First-principles data

DFT-PBE run on LiZnF₃ (space group Pm-3m, cubic) finished: wavenumber of the lowest-lying optical phonon at the Brillouin zone centre (negative if imaginary) = -195.3 cm-1, refractive index difference ne − no = 0.000
r2SCAN+rVV10 run on alpha-bismuth(III) selenide finished: wavenumber of the lowest-lying optical phonon at the Brillouin zone centre (negative if imaginary) = 40.19 cm-1
MACE-MPA-0 (machine-learned potential) run on Sn₃SiS₈ (space group Immm, orthorhombic) finished: wavenumber of the lowest-lying optical phonon at the Brillouin zone centre (negative if imaginary) = -238.7 cm-1
DFT-PBE run on HgGeNAs (space group P3m1, trigonal) finished: wavenumber of the lowest-lying optical phonon at the Brillouin zone centre (negative if imaginary) = 45.99 cm-1
DFT (LDA) run on GaAlNP (space group P3m1) finished: wavenumber of the lowest-lying optical phonon at the Brillouin zone centre (negative if imaginary) = 112.9 cm-1
DFT-PBEsol run on TiMoN₂ (space group P-6m2, hexagonal) finished: wavenumber of the lowest-lying optical phonon at the Brillouin zone centre (negative if imaginary) = 245.7 cm-1
MACE-MPA-0 (machine-learned potential) run on YBiAl₂O₆ (space group R32, rhombohedral) finished: wavenumber of the lowest-lying optical phonon at the Brillouin zone centre (negative if imaginary) = -95.96 cm-1
PET-OMat-S (machine-learned potential) run on CuCa₂GaSe₄ (space group I-42m, tetragonal) finished: wavenumber of the lowest-lying optical phonon at the Brillouin zone centre (negative if imaginary) = 51.65 cm-1
DFT-PBEsol run on In₄P₂AsSb (space group P-4m2, tetragonal), under 6 GPa pressure finished: wavenumber of the lowest-lying optical phonon at the Brillouin zone centre (negative if imaginary) = 26.00 cm-1
DFT-PBEsol run on BaSb2O6 (space group P-31m), -1.2% biaxial strain in the (11-20) plane finished: wavenumber of the lowest-lying optical phonon at the Brillouin zone centre (negative if imaginary) = 94.37 cm-1, one-third of the trace of the high-frequency dielectric tensor = 3.506, zero-frequency electronic refractive index (directional average) = 1.872
MACE-MPA-0 (machine-learned potential) run on zinc metasilicate (space group Cm, monoclinic) (remark: doubtful: it relaxed to a cell whose proportions differ from the given one's by over 8%) finished: wavenumber of the lowest-lying optical phonon at the Brillouin zone centre (negative if imaginary) = 60.31 cm-1
DFT-PBEsol run on D022 titanium trialuminide (space group I4/mmm, tetragonal) finished: wavenumber of the lowest-lying optical phonon at the Brillouin zone centre (negative if imaginary) = 202.7 cm-1
PET-OMAD-S (machine-learned potential) run on Sn₂GeSi₅ (space group Pmm2, orthorhombic) finished: wavenumber of the lowest-lying optical phonon at the Brillouin zone centre (negative if imaginary) = 58.75 cm-1
DFT-PBEsol run on Li₂NbSe₂ (space group P-4m2, tetragonal), at the lattice parameters of Li₂CrSe₂ finished: wavenumber of the lowest-lying optical phonon at the Brillouin zone centre (negative if imaginary) = 78.17 cm-1
SevenNet-l3i5 (machine-learned potential) run on HfVNiSi₂ (space group I-4m2, tetragonal) finished: wavenumber of the lowest-lying optical phonon at the Brillouin zone centre (negative if imaginary) = 116.8 cm-1
DFT-r2SCAN run on LuScAl₂O₆ (space group I-42m, tetragonal) finished: wavenumber of the lowest-lying optical phonon at the Brillouin zone centre (negative if imaginary) = -252.7 cm-1
DFT-PBEsol run on W2MoSi6 (space group C222) finished: wavenumber of the lowest-lying optical phonon at the Brillouin zone centre (negative if imaginary) = 155.9 cm-1
PET-MAD-S 1.6+D3(BJ) (machine-learned potential) run on CdHgI₄ (space group C2/m, monoclinic) finished: wavenumber of the lowest-lying optical phonon at the Brillouin zone centre (negative if imaginary) = 31.68 cm-1
PW91 run on cobalt(II) chloride, two-dimensional (2D) nanosheet, uniaxial ε = -1.5% along the shortest lattice translation finished: wavenumber of the lowest-lying optical phonon at the Brillouin zone centre (negative if imaginary) = 152.3 cm-1
DFT-PBE run on BiSbSeTe₂, two-dimensional (2D) nanosheet, both in-plane lattice constants changed by +4% finished: wavenumber of the lowest-lying optical phonon at the Brillouin zone centre (negative if imaginary) = 35.79 cm-1
PET-OMAD-S (machine-learned potential) run on lithium zinc antimonide (space group P4/nmm, tetragonal) finished: wavenumber of the lowest-lying optical phonon at the Brillouin zone centre (negative if imaginary) = -54.36 cm-1
MACE-MPA-0 (machine-learned potential) run on NbSnC₂ (space group P-4m2, tetragonal) finished: wavenumber of the lowest-lying optical phonon at the Brillouin zone centre (negative if imaginary) = 89.63 cm-1
DFT-PBE run on TaWMoAl (space group F-43m, cubic) finished: wavenumber of the lowest-lying optical phonon at the Brillouin zone centre (negative if imaginary) = 98.97 cm-1
PET-OMat-S (machine-learned potential) run on W₃TaSi₈ (space group Immm, orthorhombic) finished: wavenumber of the lowest-lying optical phonon at the Brillouin zone centre (negative if imaginary) = 142.6 cm-1